First-principles data

neutral S atom interacting with a neutral W atom in vacuum, sign convention: + for a positive W end, state: lowest found | scalar-relativistic r²SCAN | electric dipole moment at an internuclear distance of 0.6 Å: -2.53 D | electric dipole moment at an internuclear distance of 0.7 Å: -0.33 D | electric dipole moment at an internuclear distance of 0.8 Å: -0.97 D | electric dipole moment at an internuclear distance of 0.9 Å: 0.25 D | electric dipole moment at an internuclear distance of 1 Å: 0.96 D | electric dipole moment at an internuclear distance of 1.1 Å: 0.96 D
the aqueous cleavage of the Hf-O bond of HfF3-OSi(OH)3 (a cluster model of a silicate of Hf) by HF, 3 further explicit waters, etchant at 1 mol/L, a path on which the metal first binds the new group | LC-ωPBE-D3(BJ)/SMD//B3LYP-D4 (remark: this method missed its lab check; includes the metal's uptake of water; the metal may hold too few waters; forms with a further bridge, which can be much lower, were left out) | ΔG(separated reactants → reactant complex) at 25 °C: -73.4 kJ mol⁻¹ | Gibbs free energy of the first transition state (Hf-F bond formation) relative to the separated reactants at 25 °C: -32.5 kJ mol⁻¹ | G(first intermediate) − G(separated reactants) at 25 °C (intermediate with the bond intact and a new non-water group on the metal): -38.3 kJ mol⁻¹ | free energy of intermediate 2, with the bond unbroken and a new non-aqua ligand on the metal centre, relative to the isolated reactants at 25 °C: -75.6 kJ mol⁻¹ | relative Gibbs energy of IM3 (bond unbroken, new non-aqua ligand on the metal center, separated reactants = 0, 25 °C): -86.3 kJ mol⁻¹ | free energy of the Hf–O bond-breaking transition state TS4 relative to the isolated reactants at 25 °C: -60.6 kJ mol⁻¹